First-principles data

Q: What does r2SCAN give for the 155Gd Mössbauer spectrum of SrGd2F8 [C2/m]?
A: The isomer shift against a source in SmPd3 (Gd) is 0.60 mm/s, the quadrupole coupling (Gd) is 4.92 mm/s, the field gradient Vzz (Gd) is 11.2 ×10²¹ V/m² and the field gradient's asymmetry (Gd) is 0.12.

Q: What does r2SCAN give for CaGa2Al2 [I4/mmm, #139]?
A: The mean Bader basin volume (Ca) is 14.6 Å³, the mean Bader basin volume (Ga) is 29.3 Å³ and the mean Bader basin volume (Al) is 12.6 Å³.

Q: What does HSE06 give for CsYCdTe3 [Cmcm, #63]?
A: The calculated band gap is 2.24 eV.

Task: estimate the r²SCAN+rVV10 result for C16H14CuIN2S3 [P-1, #2].
Answer: bulk over shear modulus 2.71, longitudinal sound speed 2.97 km/s, transverse sound speed 1.48 km/s, mean sound speed 1.66 km/s, Debye temperature 217 K and minimum lattice thermal conductivity 0.64 W/(m K)

Q: What does r²SCAN+rVV10 shifted to the HSE06 gap give for Na3Dy2TmTe6 [C2/m]?
A: The refractive index at 589 nm (perpendicular to the ab plane) is 2.72, the refractive index at 589 nm (along b) is 3.03 and the refractive index at 589 nm (along a) is 3.03.

Q: What does r2SCAN give for InZr3F15 [R-3c, #167]?
A: The hole mass (in the ab plane) is 18 m_e and the hole mass (along c) is 28 m_e.

Q: What does r²SCAN+rVV10 give for C17H17ClN2O3 [P-1, #2]?
A: The volume is 9.4 Å³/atom.

Q: What does r2SCAN give for Ca5Au2Cd [I4/mcm]?
A: The nearest neighbours (Au–Au) is 2.97 Å, the nearest neighbours (Ca–Au) is 3.08 Å and the nearest neighbours (Ca–Cd) is 3.40 Å.

Task: estimate the r2SCAN result for Y3RhIr2In2Ge [Amm2].
Answer: field gradient Vzz (Rh) -4.74 ×10²¹ V/m², field gradient's asymmetry (Rh) 0.80, field gradient Vzz (In) 3.60 ×10²¹ V/m², field gradient's asymmetry (In) 0.90, quadrupole coupling size (In) 67.3 MHz and highest NQR line (In) 10.4 MHz

Task: estimate the HSE06 result for YVRh2Bi2 [Pmn21, #31].
Answer: calculated band gap 0.90 eV

Q: What does r²SCAN+rVV10 give for LiCrGeS3 [P21/m, #11]?
A: The nearest neighbours (Ge–S) is 2.38 Å, the nearest neighbours (Cr–S) is 2.40 Å and the nearest neighbours (Li–S) is 2.57 Å.

Q: What does r²SCAN+rVV10 give for C2H12GaN2O11P3 [Cc, #9]?
A: The nearest neighbours (H–O) is 1.01 Å, the nearest neighbours (N–H) is 1.03 Å, the nearest neighbours (H–C) is 1.09 Å, the nearest neighbours (P–O) is 1.50 Å and the nearest neighbours (Ga–O) is 1.93 Å.